Simulation summary

| formula | space group | functional | mean Dy Bader volume [Å3] | mean Rh Bader volume [Å3] | mean C Bader volume [Å3] |
|---|---|---|---|---|---|
| DyRh3C | Pm-3m | r2SCAN meta-GGA | 14.2 | 16.4 | 7.7 |